{"compound": "adsorbate-free monoclinic ZrO2(001) surface", "system": "ordered monolayer of the amine C4H11N (R-NH2 → RNH2*, R = butyl), packing density 3.73 molecules/nm², 1 per supercell", "method": "rev-vdW-DF2", "remark": "this kind of calculation missed its lab check; such changes were mostly too negative; the surface may rebuild to a lower form", "ΔΦ (vacuum level shift, no band bending) [eV]": -2.35}
{"compound": "bare Au(111)", "system": "ordered monolayer of the alkyne C14H26 (R-C≡CH → RCC* + ½ H2, R = dodecyl), 4.58 molecules per nm², 1 per cell", "method": "optB88-vdW on rev-vdW-DF2 geometries", "remark": "this kind of calculation missed its lab check; such changes were mostly too negative; noisy by about 0.05 eV; without the herringbone reconstruction", "Φ_coated − Φ_uncoated [eV]": -2.16}